First-principles data

underdense amorphous InGaZnO₄ of density 5.53 g/cm³, O atom (neighbours Ga at 1.94 Å (which has 4 O), Zn at 2.04 Å (4 O), In at 2.26 Å (4 O), In at 2.32 Å (6 O); 2.91 Å from the defect) at an O vacancy holding one H (charge +1; as H on metal; the missing O was bonded to 2 In and 1 Zn; nearest metals In at 1.9 Å, In at 2.0 Å, In at 3.2 Å, Zn at 3.4 Å and In at 3.4 Å) / LAK ΔSCF on r2SCAN geometries (remark: not checked against measurements; a learned potential made the glass; includes a lasting rearrangement of the glass; without the cell's charged background, about 0.2 eV higher per unit of positive charge) / XPS chemical shift ΔEb of the O 1s level relative to its mean in the defect-free film -0.23 eV
(001)Si/SiO₂ structure (model no. 2), O atom (bonded to 2 Si at 1.62 Å with an angle of 171°; 2.2 Å from the defect's centre; 2.0 Å into the amorphous SiO2 from the interface) at an O vacancy (charge 0; 1.4 Å into the amorphous SiO2 from the interface) in a stack / HSE06 ΔSCF (remark: atoms' shifts narrowly missed their lab check; one small model of the interface) / O 1s BE shift vs. the same atom without the defect -0.21 eV
α-quartz SiO2 in P3221, C on Si's site next to interstitial H, charge -1, atom: O with 1 Si at 1.55 Å, 1.7 Å from the defect / r2SCAN ΔSCF (remark: such values missed their lab check) / binding-energy shift of the O 1s photoemission peak from its position in the defect-free material -4.59 eV / initial-state contribution to the O 1s core-level shift relative to the perfect crystal -3.98 eV / screening contribution to the O 1s binding-energy shift with respect to the pristine crystal -0.61 eV
amorphous In-Ga-Zn oxide (In:Ga:Zn = 1:4:1), O atom (of those within 4 Å) whose 1s level changes most at interstitial H (charge -1) / HSE06 ΔSCF on r2SCAN geometries (remark: not checked against measurements; a learned potential made the glass; without the cell's charged background, about 0.2 eV higher per unit of positive charge; some sites include a lasting rearrangement of the glass; most sites probably have a lower form) / O 1s core-level shift (CLS) averaged over 8 sites and referenced to the mean O binding energy in the defect-free film -0.52 eV / O 1s core-level binding energy shift relative to the O average in the defect-free film (minimum over 8 sites) -1.08 eV / O 1s chemical shift with respect to the average O 1s binding energy in the defect-free film, highest of 8 sites 0.29 eV
bixbyite In₂O₃, Sn–O complex (Sn(In)–Oᵢ), charge +1, on the In site with 6 O at 2.13 to 2.23 Å, atom: O with 1 O at 1.49 Å, 1 Sn at 2.02 Å and 1 In at 2.22 Å, part of the defect / HSE06 ΔSCF on r2SCAN geometries (remark: such values missed their lab check) / binding-energy shift of the O 1s photoemission peak from its position in the defect-free material 2.62 eV
amorphous In-Ga-Zn oxide (In:Ga:Zn = 5:1:6), random atom, defect-free / r2SCAN ΔSCF (remark: not checked against measurements; a learned potential made the glass) / O 1s core-level shift (CLS) averaged over 32 sites and referenced to the mean O binding energy in the defect-free film -0.04 eV / O 1s core-level binding energy shift relative to the O average in the defect-free film (minimum over 32 sites) -0.73 eV / O 1s chemical shift with respect to the average O 1s binding energy in the defect-free film, highest of 32 sites 0.93 eV / intersite spread in the chemical shift of the O 1s photoelectron binding energy (1σ, 32 sites) 0.33 eV / chemical shift of the O 1s binding energy with respect to its average in the defect-free film, averaged over the 5 O atoms bound to 2 In and 2 Zn -0.06 eV / chemical shift of the O 1s binding energy with respect to its average in the defect-free film, averaged over the 5 O atoms bound to 3 In and 1 Zn -0.16 eV
SiO2 on the polar faces of 4H-SiC, O atom (bonded to 1 H at 0.96 Å and 1 Si at 1.60 Å with an angle of 120°; 3.9 Å from the defect's centre; 3.4 Å into the amorphous SiO2 from the interface at the Si face (0001) of 4H-SiC) at interstitial H (charge -1; 4.7 Å into the amorphous SiO2 from the interface at the C face (000-1) of 4H-SiC) in a stack / PBEsol ΔSCF on HSE06 geometries (remark: atoms' shifts narrowly missed their lab check; one small model of the interface) / EB − ⟨EB⟩ for O 1s (average taken inside the amorphous SiO₂ without the defect) -1.05 eV / initial-state contribution to the O 1s core-level shift relative to the mean line position inside defect-free amorphous SiO₂ -1.28 eV / final-state relaxation component of the oxygen 1s photoemission shift from the average line inside the amorphous SiO₂ before the defect is introduced 0.23 eV
Si4O5N2 on Si(001), O atom (bonded to 2 Si at 1.62 to 1.68 Å with an angle of 124°; 0.2 Å into the Si from the interface) in a stack / PBEsol ΔSCF on HSE06 geometries (remark: atoms' shifts narrowly missed their lab check; one small model of the interface; includes this model's interface dipole) / ΔBE(O 1s) vs. the amorphous Si₄O₅N₂ interior mean -1.06 eV / initial-state O 1s core-level shift with respect to the average line position inside the a-Si₄O₅N₂ -0.17 eV / final-state term of ΔEB(O 1s) relative to the mean line inside the a-Si₄O₅N₂ -0.89 eV
amorphous gallium-zinc oxide (1:1 Ga:Zn), O atom (neighbours Ga at 1.80 Å (which has 4 O), Zn at 1.94 Å (5 O), Zn at 1.96 Å (4 O)), quenched sample no. 2, free of defects / HSE06 ΔSCF on r2SCAN geometries (remark: not checked against measurements; a learned potential made the glass) / XPS chemical shift ΔEb of the O 1s level relative to its mean in the defect-free film -0.33 eV
Al₀.₂₅Ga₀.₇₅N(0001) with an overlayer of Al₂O₃, O atom (bonded to 2 Al at 1.70 to 1.73 Å with an angle of 133°; 1.5 Å from the defect's centre; 4.9 Å into the amorphous Al2O3 from the interface at the Ga face (0001) of Al0.25Ga0.75N) at an O vacancy (charge +1; spin moment 1 μB; 4.8 Å into the amorphous Al2O3 from the interface at the Ga face (0001) of Al0.25Ga0.75N) in a stack / r2SCAN ΔSCF on HSE06 geometries (remark: atoms' shifts narrowly missed their lab check; one small model of the interface; the glass has partly ordered; the mean of any spin-split line; atoms move off their sites) / EB − ⟨EB⟩ for O 1s (average taken inside the amorphous Al₂O₃ without the defect) -0.64 eV
a-HfO₂ on a-Al₂O₃, O atom (bonded to 3 Hf at 2.06 to 2.22 Å; 3.3 Å from the defect's centre; 2.6 Å into the amorphous HfO2 from the interface) at an O vacancy (charge +2; 0.3 Å into the amorphous Al2O3 from the interface) in a stack / PBEsol ΔSCF on HSE06 geometries (remark: atoms' shifts narrowly missed their lab check; one small model of the interface; includes a wider rearrangement of the stack; atoms move off their sites; the defect has rebonded away from its first site; not converged with the cell's size) / O 1s BE shift vs. the same atom without the defect 1.15 eV / O 1s binding-energy shift excluding final-state screening, vs. the same atom with no defect 1.14 eV
a-HfO₂ on a-InGaZnO₄, O atom (bonded to 1 H at 0.97 Å and 2 In at 2.11 to 2.14 Å; bonded to the added H; 5.0 Å into the amorphous InGaZnO4 from the interface) at interstitial H (charge +1; 5.8 Å into the amorphous InGaZnO4 from the interface) in a stack / HSE06 ΔSCF (remark: atoms' shifts narrowly missed their lab check; one small model of the interface; includes a wider rearrangement of the stack) / EB − ⟨EB⟩ for O 1s (average taken inside the amorphous InGaZnO₄ without the defect) 1.19 eV